Crystal, Space group, System, Functional, Remark, Theoretical electronic band gap [eV], experimental value
Zr2OSe3, "P-3m1, no. 164", -, r2SCAN+rVV10, -, 0.5, -
MgScVS4, "P4122, no. 91", -, r2SCAN+rVV10, -, 0.6, -
cubic LaCuO3, -, -, hybrid DFT (HSE06), -, 1.6, -
PdWO4, "Cmcm, no. 63", spin-restricted, r2SCANh, -, 1.5, -
Al2AsP, "I-42d, no. 122", -, hybrid DFT (HSE06), -, 2.1, -
SrZr(BO3)2, "P-31c, no. 163", -, DD-r2SCANH with spin-orbit coupling, -, 8.2, -
orthorhombic Ca2Si, -, -, hybrid DFT (HSE06), -, 0.7, "band gap 0.9 eV (298 K, from conductivity slope or optical absorption edge, not stated which)"
ScAl3N4, "Pm-3m, no. 221", -, hybrid DFT (HSE06), -, 3.4, -
LiV3Rh4Sb3Te, "P-43m, no. 215", -, DFT (r2SCAN), -, 0.0, -
Ba2FeCo3As4, "Cm, no. 8", -, DFT (r2SCAN), -, 0.0, -
elpasolite Cs2KEuF6, -, -, hybrid DFT (HSE06), -, 5.3, -
In2WO7, "P-1, no. 2", -, r2SCAN+rVV10, -, 1.8, -
Mg5Te4S, I-4m2, -, hybrid DFT (HSE06), -, 3.1, -
Zn2SiO4-III, "Pnma, no. 62", -, hybrid DFT (HSE06), -, 4.7, "Zn2SiO4 (willemite, R-3): band gap 5.4 eV"
TlNiInI6, "C2/c, no. 15", -, r2SCAN+U, -, 1.9, -
BaYO(BO3), P-6m2, -, DFT (r2SCAN), -, 4.6, -
Pt2GaSe5F, "P21/m, no. 11", -, r2SCAN+rVV10, -, 0.7, -
HgGeTe, P3m1, -, hybrid DFT (HSE06), -, 0.0, -
AcTiO3, "Pm-3m, no. 221", -, DFT (r2SCAN), -, 0.0, -
NdCoSi, "I41md, no. 109", -, DFT (r2SCAN), 4f levels left out, 0.0, -
CrTa2O7, "I-4m2, no. 119", -, DFT (r2SCAN), -, 0.0, -
DyFeC, "P42/mmc, no. 131", -, DFT (r2SCAN), 4f levels left out, 0.0, -
MgMnScO4, "P212121, no. 19", -, r2SCAN+U, -, 1.9, -
KBa2SrCrTiRu2O12, "Cmme, no. 67", -, hybrid DFT (HSE06), -, 1.9, -
KPO3, "Pbcm, no. 57", spin-restricted, r2SCAN0, -, 8.7, -
CoSiTe4, "P2/c, no. 13", -, r2SCAN+rVV10, -, 0.0, -
Ti2PN, "R-3m, no. 166", -, r2SCAN+rVV10, -, 0.0, -
GeTeSe, P21/c, -, r2SCAN+rVV10, -, 0.6, -
Ca2Ag2SiO5, "P-1, no. 2", -, DFT (r2SCAN), -, 1.7, -
CuZn2GaS4, "I-4, no. 82", -, hybrid DFT (HSE06), -, 2.5, -
GeV2S5, "C222, no. 21", -, r2SCAN+rVV10, -, 0.3, -
Co3O2F4, "P42/mnm, no. 136", -, DFT (r2SCAN), -, 0.6, -